Simulation summary

Formula, Space group, System, Functional, Remark, Result
NaBiSSe, No. 160, -, PET-OMAD-S (machine-learned potential), -, "lowest zone-center optical phonon frequency (negative if imaginary) 83.03 cm-1; lattice thermal conductivity (κxx + κyy + κzz)/3 at 300 K 1.385 W m-1 K-1; κL (⊥ c, 300 K) 1.701 W m-1 K-1; phonon thermal conductivity along the c-axis at 300 K 0.752 W m-1 K-1; average lattice thermal conductivity of the isotopically pure crystal at 300 K 1.387 W m-1 K-1"
MgAl2Se4, No. 166, -, r²SCAN+D3(BJ), -, lowest zone-center optical phonon frequency (negative if imaginary) 41.76 cm-1
MgHg2Zn3Te6, No. 156, under uniaxial strain of -2.4% in the [0001] direction, r2SCAN, -, lowest zone-center optical phonon frequency (negative if imaginary) 15.87 cm-1
AlInSi2S6, No. 8, -, HSE06+D3(BJ), -, lowest zone-center optical phonon frequency (negative if imaginary) 64.00 cm-1
YSeF, No. 186, -, PBEsol+D3(BJ), -, lowest zone-center optical phonon frequency (negative if imaginary) 43.93 cm-1; average electronic part of the relative permittivity 5.353; directionally averaged long-wavelength refractive index 2.314; linear birefringence (e-ray index minus o-ray index) 0.078
H, P63/mmc, at 4 GPa, r²SCAN+D3(BJ), doubtful: two programs disagree under rVV10, lowest zone-center optical phonon frequency (negative if imaginary) -261.8 cm-1
Cs3RbCu2P2, No. 6, -, PBEsol, -, lowest zone-center optical phonon frequency (negative if imaginary) 38.13 cm-1
VTaCSe2, P3m1, +1.5% biaxial strain in the (11-20) plane, r²SCAN+D3(BJ), -, lowest zone-center optical phonon frequency (negative if imaginary) 104.4 cm-1